Calculated properties

compound  symmetry  case  theory  remark  result
magnesium niobate(001) surface  No. 136  outermost layer a half-occupied layer of MgO2, subsurface NbO2  r2SCAN meta-GGA  -  surface relaxation Δz of the outer Mg atoms (relative to the slab center, outward positive) 0.09 angstrom; surface relaxation Δz of the outer O atoms (relative to the slab center, outward positive) 0.06 angstrom
magnesium aluminum oxide spinel  -  Pr_Mg defect, in the growth environment that most promotes this defect  r2SCAN with HSE06 band edges  further charges may be stable  formation energy in the +1 charge state with the Fermi level at the valence band maximum -1.97 eV; formation energy in the 0 charge state with the Fermi level at the valence band maximum 4.76 eV
CuMg3O4(210) surface  No. 221  outermost layer CuMgO2, subsurface Mg2O2 and, on the other side, outermost layer Mg2O2, subsurface CuMgO2  r2SCAN meta-GGA  -  average surface energy 1.66 J/m^2; mean direction-averaged surface stress (tensile positive) 1.9 N/m
SrBe2N2  No. 140  Al_Be defect, in the growth environment that most promotes this defect  r2SCAN with HSE06 band edges  -  defect formation enthalpy with the Fermi energy at midgap 0.80 eV
SrMg11Ag  C2/m  (110) surface, ending in Mg over SrMg4  r2SCAN meta-GGA  -  work function 3.42 eV
sodium tetrasulfide  No. 122  Cl_S defect, 16e site at (0.03, 0.25, 0.3), most favorable growth conditions for the defect  r2SCAN with HSE06 band edges  further charges may be stable  defect formation enthalpy with the Fermi energy at midgap 0.66 eV
monoclinic hafnia  No. 14  V_O-V_Hf pair  r2SCAN meta-GGA  the host may rearrange around v_Hf–v_O(+1); the host may rearrange around v_Hf(-1)  E_bind for (V_Hf–V_O)[1+] formed from V_Hf[1-] + V_O[2+] (energy cost of separating the pair) 1.90 eV
Ba3Al3As5  R-3c  O on As's site, site 18e at 0.63 0 0.25  r2SCAN+rVV10 with HSE06 band edges  -  ZPL for capture of a valence-band hole (initial charge state -1) 1.20 eV; structural relaxation energy after a defect of charge -1 captures a hole 0.55 eV; average vibrational quantum for hole capture by a center of charge -1 30 meV; Huang–Rhys factor S (lower bound, hole capture, q = -1) 18.4; classical nonradiative hole-trapping barrier (defect charge -1 before capture) 0.20 eV; vertical emission energy for radiative hole capture by the -1 state 0.66 eV
Li2CaGeO4  I-42m  Ge on Li's site, in the growth that favours it most  r2SCAN with HSE06 band edges  -  defect formation enthalpy with the Fermi energy at midgap 2.33 eV
Mg3Se2S  No. 9  N_Se defect, 4a (0.38, 0.25, 0.63), allowed μ_i giving the lowest defect ΔH_f  r2SCAN+rVV10 with HSE06 band edges  -  defect formation enthalpy with the Fermi energy at midgap 1.55 eV
β-gallium(III) oxide  No. 12  Zn_Ga-Ca_Ga pair  HSE06 hybrid DFT  the host may rearrange around Ca_Ga–Zn_Ga(+1)  total magnetic moment in charge state +1 3 Bohr magnetons
BaSrO2  No. 166  -  r2SCAN with HSE06 band edges  -  p-type doping limit above the VBM 0.49 eV; n-type doping limit (E_CBM − E_F) -0.27 eV
NaCdAs  No. 62  Na_i defect  HSE06 hybrid DFT  -  ε(1+/0) − E_v 0.23 eV; E_c − ε(1+/0) 0.00 eV
shandite-type Ni3Sn2S2  R-3m  (10-11) surface, ending in half a plane of NiSn over S  r2SCAN meta-GGA  -  work function 4.69 eV
diamond cubic Si  Fd-3m  Te on Si's site next to interstitial Cl  HSE06 hybrid DFT  shallow levels aren't counted  only stable charge state 1 e
lanthanum hafnium oxide pyrochlore  -  N_O defect, Wyckoff position 8a (0.12, 0.12, 0.12)  r2SCAN with HSE06 band edges  -  ε(3+/2+) − E_v 0.67 eV; E_c − ε(3+/2+) 5.31 eV; ε(0/1-) − E_v 1.56 eV; E_c − ε(0/1-) 4.42 eV
FePd3(112) surface  No. 139  outermost layer FePd3, subsurface FePd3  r2SCAN meta-GGA  -  surface formation energy 1.59 J/m^2
LiCa2InGe2(101) surface  No. 62  outermost layer Li, subsurface LiGe, from the bulk band edges  HSE06 hybrid DFT  -  electron affinity (EA) 2.92 eV
Na2PbI4  No. 65  V_Pb defect  r2SCAN+rVV10 with HSE06 band edges  -  N_unpaired (q = +1) 1; N_unpaired (q = 0) 0.00; N_unpaired (q = -1) 1; N_unpaired (q = -2) 0.00
NiSn(SO4)2(001) surface  No. 12  outermost layer a half-occupied layer of Sn, subsurface O, from the bulk band edges  HSE06 hybrid DFT  -  VBM depth below vacuum 7.05 eV
hexagonal lanthana  -  Zr_La-Sr_La pair  HSE06 hybrid DFT  the host may rearrange around Sr_La–Zr_La(+1)  total magnetic moment in charge state +1 1 Bohr magnetons
aluminum nitride  -  Fe_Al defect, in the growth environment that most promotes this defect  r2SCAN with HSE06 band edges  -  formation energy in the +3 charge state with the Fermi level at the valence band maximum 0.15 eV; formation energy in the +2 charge state with the Fermi level at the valence band maximum 0.10 eV; formation energy in the +1 charge state with the Fermi level at the valence band maximum 0.45 eV; formation energy in the 0 charge state with the Fermi level at the valence band maximum 1.44 eV; formation energy in the -1 charge state with the Fermi level at the valence band maximum 5.18 eV; formation energy in the -2 charge state with the Fermi level at the valence band maximum 10.81 eV
Ca2HfZrO6  No. 14  V_Zr defect, in the growth environment that most promotes this defect  r2SCAN with HSE06 band edges  -  formation energy in the +4 charge state with the Fermi level at the valence band maximum 1.29 eV; formation energy in the +3 charge state with the Fermi level at the valence band maximum 3.09 eV; formation energy in the +1 charge state with the Fermi level at the valence band maximum 5.62 eV; formation energy in the 0 charge state with the Fermi level at the valence band maximum 7.11 eV; formation energy in the -1 charge state with the Fermi level at the valence band maximum 9.23 eV; formation energy in the -2 charge state with the Fermi level at the valence band maximum 11.19 eV
AgMgNiF6(011) surface  No. 15  outermost layer F, subsurface 2 F, from the bulk band edges  r2SCAN+U  -  VBM depth below vacuum 7.63 eV
ScNbCo2Bi2  Pmn21  (001) surface, ending in Co over NbBi  r2SCAN meta-GGA  -  work function 3.52 eV
AlTe2  No. 12  -  r2SCAN+rVV10  -  single-layer ionisation potential 4.86 eV; electron affinity of the monolayer 3.87 eV; layer thickness between outermost atomic planes 3.67 angstrom; interlayer spacing in the crystal 6.35 angstrom; shortest interatomic distance between layers 3.67 angstrom
Sc2WO6  No. 136  -  r2SCAN meta-GGA  -  nearest-neighbour W–O distance 1.92 angstrom; nearest-neighbour Sc–O distance 2.09 angstrom
Ge4Te3Se  No. 160  neutral V_Ge defect, Wyck. 9b, frac. coords. 0.16 0.84 0.33, Ge-rich environment  r2SCAN+rVV10  -  defect formation enthalpy ΔH_f 0.00 eV
BaSr5Te6(111) surface  No. 12  outermost layer Sr2Te2, subsurface BaSrTe2  r2SCAN+rVV10  -  calculated surface band gap 2.04 eV
Ba2NiRhSi2  P-4m2  -  r2SCAN+rVV10  -  nearest-neighbour Ni–Si distance 2.33 angstrom; nearest-neighbour Rh–Si distance 2.33 angstrom; nearest-neighbour Ba–Si distance 3.33 angstrom
CrW2Te2Se4(100) surface  No. 7  outermost layer Se, subsurface W, Se and Se  r2SCAN+rVV10  -  work function 4.77 eV
CuPdSbS3  No. 19  H_i defect, in the growth environment that most promotes this defect  r2SCAN with HSE06 band edges  -  defect formation enthalpy with the Fermi energy at midgap 1.31 eV